DFT results

PBEsol predicts that Pd3Ni2 (C2/c, monoclinic) (ferromagnetic) has a near-Fermi-level density of states (DOS, window half-width ≈ 0.2 eV) of 1.561 states/eV per atom, a spin polarization near the Fermi level of -76.05 % and a largest atomic spin magnetic moment of 0.864 Bohr magnetons.
HSE03 gives Ag2Te2Se (C2/m, monoclinic) (-4.5% equibiaxial strain in (001)) a near-Fermi-level density of states (DOS, window half-width ≈ 0.2 eV) of 0.376 states/eV per atom.
SCAN predicts that Ir3Pt2Al5 (P4/mmm, tetragonal) (-1% equibiaxial strain in (001)) has a near-Fermi-level density of states (DOS, window half-width ≈ 0.2 eV) of 0.243 states/eV per atom.
r2SCAN predicts that VFeCoNi (Pmmm, orthorhombic) (using the VRuCoNi cell parameters) (remark: doubtful) has a near-Fermi-level density of states (DOS, window half-width ≈ 0.2 eV) of 0.498 states/eV per atom, an average Fermi velocity of 3.313 10⁵ m/s, a spin polarization near the Fermi level of -87.38 %, a largest atomic spin magnetic moment of 2.611 Bohr magnetons and an orbital magnetic moment μL of the most magnetic species of 0.050 Bohr magnetons.